Computed values

When the Sc_Hf–Ta_Hf pair in ferroelectric orthorhombic HfO2 (charge -1, spin 1/2, about C1 symmetry, nucleus: Hf with 7 O at 2.01 to 2.25 Å, 3.9 Å from the atom with the most spin) is calculated with DD-PBE0 on HSE06 geometries (remark: the electron may be partly the host's own), the net spin within the atom's Voronoi cell is 0.006 electrons. When the Ta_Zr–V_O pair in monoclinic ZrO2 (charge 0, spin 1/2, on the O site with 4 Zr at a mean 2.21 Å, about C1 symmetry, nucleus: Zr with 6 O at 2.04 to 2.31 Å, 3.32 Å from the atom with the most spin) is calculated with HSE, the net spin within the atom's Voronoi cell is 0.023 electrons, the l = 0 projected spin population in the atom's PAW sphere is 0.001 electrons and the integrated d spin density inside the atomic PAW sphere is 0.015 electrons. When the Ir_i defect in 4H-SiC [P63mc] (4H polytype, charge 0, spin 1/2, about C1 symmetry, nucleus: Si with 4 C at 1.77 to 1.89 Å, 1.77 Å from the atom with the most spin) is calculated with r2SCAN on HSE06 geometries, the net spin within the atom's Voronoi cell is 0.026 electrons. When La on Hf's site next to a vacancy of O in HfZrO4 [Pc] (polar orthorhombic phase, Hf and Zr in alternate (001) planes, charge -2, spin 1/2, on the O site with 2 Hf and 1 Zr at a mean 2.11 Å, about C1 symmetry, nucleus: La with 7 O at 2.33 to 2.89 Å, part of the defect, 3.53 Å from the atom with the most spin) is calculated with DD-PBE0 on HSE06 geometries, the net spin within the atom's Voronoi cell is 0.114 electrons. When the In_Sn defect in rutile SnO2 [P42/mnm] (charge 0, spin 1/2, about Cs symmetry, nucleus: Sn with 6 O at 1.99 to 2.15 Å, 2.15 Å from the atom with the most spin) is calculated with DD-PBE0 on HSE06 geometries, the net spin within the atom's Voronoi cell is -0.006 electrons. We ran HSE on the Te_Si–O_i pair in Si (charge +1, spin 1/2, about Cs symmetry, nucleus: Si with 4 Si at 2.35 to 2.36 Å, 5.78 Å from the atom with the most spin, mean of 2 alike) (remark: probably depends on the cell's size) and found that its net spin within the atom's Voronoi cell is 0.006 electrons, its l = 0 projected spin population in the atom's PAW sphere is 0.002 electrons and its Np↑ − Np↓ in the atom's PAW sphere is 0.001 electrons. When Hf on La's site next to Sr on La's site in hexagonal La2O3 [P-3m1] (charge +1, spin 1/2, about C1 symmetry, nucleus: La with 8 O at 2.34 to 2.86 Å, 2.81 Å from the atom with the most spin) is calculated with DD-PBE0 on HSE06 geometries (remark: a lower, rearranged state exists), the net spin within the atom's Voronoi cell is -0.006 electrons. When Al on Si's site next to B on Si's site in HfSiO4 [I41/amd] (charge -1, spin 1/2, about Cs symmetry, nucleus: Hf with 8 O at 2.08 to 2.36 Å, 2.36 Å from the atom with the most spin) is calculated with PBEsol on HSE06 geometries, the net spin within the atom's Voronoi cell is -0.008 electrons. We ran r2SCAN on HSE06 geometries on the Co_Ti defect in tetragonal SrTiO3 [I4/mcm] (charge -1, spin 2, about C1 symmetry, nucleus: Ti with 6 O at 1.84 to 2.04 Å, 3.87 Å from the atom with the most spin, mean of 3 alike) (remark: the ground state is unsure; some of the distortion may be the host's own) and found that its net spin within the atom's Voronoi cell is 0.013 electrons.